Calculated properties

homogeneous gas-phase protolytic reaction between SiH(CH3)2(OH) and H2O producing SiH(CH3)(OH)2 and CH4 by CCSD(T)//ωB97X-D3(BJ) → heat of reaction ΔH at 298 K -113.7 kJ/mol
RhCp(CO)2 + CH3CH2OH → Rh(CH3CH2O)(CO)2 + CpH (gas phase) by PBE0-D3(BJ)//ωB97X-D3(BJ) (remark: the same calculation in ωB97M-V missed its lab check on transition metals' reaction enthalpies) → heat of reaction ΔH at 298 K 149.1 kJ/mol
SiCl(CH3)3 + NH2 → SiCl(CH2)(CH3)2 + NH3 (abstraction, gas phase) by CCSD(T)//ωB97X-D3(BJ) → heat of reaction ΔH at 298 K -22.1 kJ/mol
gas-phase oxidative addition Rh(EtCp)(CO) + SiH2Cl2 → RhH(SiHCl2)(EtCp)(CO) by PBE0-D3(BJ)//ωB97X-D3(BJ) (remark: the same calculation in ωB97M-V missed its lab check on transition metals' reaction enthalpies) → heat of reaction ΔH at 298 K -237.6 kJ/mol
vapor-phase ligand metathesis of TaI5 with GeH4 giving TaHI4 and GeH3I by CCSD(T)//ωB97X-D3(BJ) (remark: not checked against measurements) → heat of reaction ΔH at 298 K 28.4 kJ/mol
vapor-phase ligand metathesis of WOF4 with BCl3 giving WOClF3 and BCl2F by PW6B95-D3(BJ)//ωB97X-D3(BJ) (remark: not checked against measurements) → heat of reaction ΔH at 298 K -38.8 kJ/mol
protolytic cleavage of a ligand from ScBr3 by HN(CH3)2 yielding Sc(N(CH3)2)Br2 and HBr in the gas phase by CCSD(T)//ωB97X-D3(BJ) (remark: the same calculation in ωB97M-V missed its lab check on transition metals' reaction enthalpies) → heat of reaction ΔH at 298 K 76.3 kJ/mol
SiHI2 + HBr abstraction channel of the gas-phase Br + SiH2I2 reaction by PBE0-D3(BJ)//ωB97X-D3(BJ) → heat of reaction ΔH at 298 K -13.3 kJ/mol